reaction Mo(CH3C(CH2)(CH3)N)((CH3)3CN)(N(CH3)2)2* → Mo((CH3)3CN)(N(CH3)2)2* + CH3C(CH2)(CH3)N* on Mo/N-terminated β-Mo2N(001); rev-vdW-DF2; breaking Mo-N bond distance at the TS: 3.41 Å; rigid-slab imaginary frequency at the first-order saddle point, given as a positive number: 77 cm^-1; net atomic Bader charges summed over the adsorbate in the transition state: -1.79 e; ΔZPE‡ (forward): 0.00 eV